1. Sc6C2O2N in C2/m: r²SCAN cell volume per atom 13.0 Å³/atom
2. Bi2Ge2Te5 in P-3m1: r²SCAN B0 19 GPa
3. InBi in I41md: r²SCAN ⟨ε2^inter⟩ (λ = 800–2500 nm) 55.0, ⟨σ_abs⟩/V over the 700–1350 nm band for a small sphere in H₂O 2.3 μm² per μm³, ⟨σ_abs⟩/V over the 400–700 nm band for a small sphere in H₂O 8.2 μm² per μm³
4. MgGa(BO3)(CO3) in P2/c, no. 13: r2SCAN+rVV10 theoretical energy band gap 4.83 eV
5. Ta4Rh2C in Fd-3m, no. 227: r2SCAN, quasi-harmonic to first order mean linear thermal expansion coefficient at 300 K from r2SCAN 6.8 10⁻⁶/K, r2SCAN average linear TEC in the range 300–1000 K 7.3 10⁻⁶/K, Grüneisen γ (300 K, r²SCAN) 2.12, (∂P/∂T)_V at 300 K (r2SCAN) 5.39 MPa/K
6. Ti11Ge4Si in I422, no. 97: r²SCAN (remark: the magnetic order is undecided) magnetization M 0.00 μ_B/atom
7. HgCd2Te3 in Cmc21, no. 36: r2SCAN+rVV10 magnetization M 0.00 μ_B/atom
8. ZnSiCO in R3m: r²SCAN cell volume per atom 10.8 Å³/atom
9. HfW2Be2C4 in R-3m, no. 166, temperature: 300: Boltzmann equation in PET-MAD, on a structure that the potential relaxed and DFT didn't proportion of lattice thermal conductivity due to interband phonon tunnelling at 300 K (Boltzmann transport, machine-learned interatomic potential) 0.29 %, relative contribution of four-phonon processes to the scattering of heat-carrying modes at 300 K, from the Boltzmann transport equation with a machine-learned potential 12.7 %, phonon mean free path at 50% cumulative lattice thermal conductivity at 300 K (BTE, machine-learning potential) 95.4 nm, BTE-calculated a-axis lattice thermal conductivity κL at T = 300 K using a machine learning potential (MLP) 48.08 W/m-K, bb component of the lattice thermal conductivity tensor at 300 K (BTE with MLIP force constants) 48.08 W/m-K, lattice contribution to the c-axis thermal conductivity at 300 K from Boltzmann transport theory with a machine learning potential (MLP) 16.17 W/m-K
10. GeOsSe in Pmn21, no. 31: r²SCAN r2SCAN electronic dielectric constant 17.34
11. Ge2As2Se in Cmc21, no. 36, temperature: 600, bands: hse06, carriers: electrons, doping: 19: AMSET without the carriers' screening of phonons (r2SCAN's bands fitted to HSE06's, with spin-orbit coupling) S (AMSET, ne = 10¹⁹ cm⁻³, T = 600 K) -402 uV/K, AMSET power factor at 600 K and optimal electron doping 60.6 μW/(cm K²), maximum n-type power factor along the best axis at 600 K (AMSET) 103.5 μW/(cm K²), n-type power factor anisotropy at 600 K (AMSET, best-axis peak over worst-axis value at the same doping) 2.8, peak dimensionless figure of merit for electron carriers at 600 K with an assumed phonon thermal conductivity κph 1.53
12. Mg4In in I4/m: r²SCAN magnetization M 0.00 μ_B/atom
13. PbP2N4 in P63, no. 173: r²SCAN E_form -0.40 eV per atom
14. Sr9Pb3Cu6Sn6Sb2Se32 in R3: r²SCAN mass density 5.40 g/cm³, energy relative to competing phases 41 meV/atom, atomization energy per atom 3.63 eV per atom
15. CsTa3O8 in Cmcm, no. 63: HSE06 E_form -2.85 eV per atom
16. Ca3VO4 in I4/mmm: r2SCAN+U E_form -2.96 eV per atom